* Ca6IrAg5 (C2/m, No. 12), Cd at the Ag position (Cd(Ag)) (next to 8 Ca), 1 in 15: SevenNet-l3i5 (machine-learned potential) energy of substitution 0.0 eV
* K2YBiS4 (P2/m, No. 10), neutral vacancy on the Y sublattice (V(Y)), 32-atom cell, from the pure elements: MS2 (remark: doubtful: it includes the strain energy of another functional's geometry) energy of formation 9.9 eV
* W6Mo (I4/mmm, No. 139): DFT (r2SCAN) electronic density of states near the Fermi level (within about 0.2 eV) 0.439 states/eV per atom
* Zr6SiSb2 (P31m), neutral Si-on-Sb antisite, 27-atom cell, from the pure elements: r2SCAN+SOC (remark: doubtful: it includes the strain energy of another functional's geometry) energy of formation 0.2 eV
* Mg2La3Ag (P4/mmm, No. 123): hybrid DFT (HSE06) electronic density of states near the Fermi level (within about 0.4 eV) 0.828 states/eV per atom
* CsKZnSn (Ama2), neutral Zn vacancy, 32-atom cell, from the pure elements: SevenNet-l3i5 (machine-learned potential) energy of formation 0.4 eV
* Ni3ZnAl2 (P4/mmm, No. 123), (110) facet, 6.1 Å film: hybrid DFT (HSE06) theoretical band gap Eg 0.0 eV
* Ca2Bi2O7 (Imma, No. 74), Sb at the Bi position (Sb(Bi)) (site 1 of 2), 1 in 8: r2SCAN+D3(BJ) energy of substitution -2.5 eV
* Ti2NbZn (I4/mmm): PET-MAD-S 1.6 (machine-learned potential) bulk modulus B0 115 GPa
* Ba2MgAl3Ge4 (P-4m2, No. 115), neutral vacancy on the Ge sublattice (V(Ge)) (site 2 of 3), 30-atom cell, from the pure elements: SCAN (remark: doubtful: it includes the strain energy of another functional's geometry) energy of formation 0.8 eV
* Hf2Sn3S9Se (Cm, No. 8): HSE06+D3(BJ) theoretical minimum direct band gap 1.961 eV
* Pd8Bi3P (Cm, No. 8): PET-MAD-S 1.6 (machine-learned potential) (remark: doubtful: it relaxed to a cell whose proportions differ from the given one's by over 8%) bulk modulus B0 118 GPa